DFT results

## Ag3VTe4 [P-43m], +1% biaxial strain in the (110) plane
HISS results
lowest Γ-point phonon frequency excluding acoustic modes (imaginary reported as negative): 34.60 cm⁻¹

## InVO₄ [Cmcm, #63], +2.25% shear strain between [010] and [001]
SCAN+rVV10 results
calculated Eg (direct): 3.505 eV

## Pb₃SnSeTe₃ [P4/mmm, #123], +3% biaxial strain in the (001) plane, other dimensions held
optB88-vdW results
lowest Γ-point phonon frequency excluding acoustic modes (imaginary reported as negative): -70.97 cm⁻¹

## BaB₂GeO₆ [R-3, #148]
HISS results
calculated Eg (direct): 7.347 eV

## Zr₄IrGa [I422, #97]
r2SCAN results
ρab (phonon-limited, 300 K): 284.5 micro-ohm cm
phonon-limited electrical resistivity ρc at room temperature: 48.86 micro-ohm cm
electron-phonon mass enhancement parameter λ: 0.797
electronic MFP λe (T = 300 K): 1.794 nm

## W5Mo3 [Im-3m]
r²SCAN+rVV10 results
volume: 16 Å3/atom

## ZrTi₂SiO₈ [Cmmm, #65]
TM results
calculated Eg (direct): 2.042 eV

## TiAs2O6F2 [P-3]
SevenNet-l3i5+D3(BJ) (machine-learned potential) results
volume: 14 Å3/atom